Simulation summary

formula	space group	case	functional	remark	isotropic hyperfine constant a(²⁹Si) [MHz]	anisotropic HF interaction constant b for ²⁹Si (defined by A∥ = a + 2b) [MHz]
3C-SiC	#216	interstitial C, 3C polytype, charge +1, spin 1/2, about D2 symmetry, nucleus: Si with 4 C at 1.88 to 1.90 Å, 3.49 Å from the atom with the most spin, mean of 4 alike	HSE06	the isotropic part lacks core polarization	-2.17	-0.35
Si	-	complex of a substitutional Zn atom and a F interstitial defect, charge +1, spin 1, about Cs symmetry, nucleus: Si with 4 Si at 2.34 to 2.36 Å, 5.76 Å from the atom with the most spin	HSE06	the ground state is unsure; not fully relaxed; sensitive to the k-mesh; the isotropic part lacks core polarization	-3.41	-0.98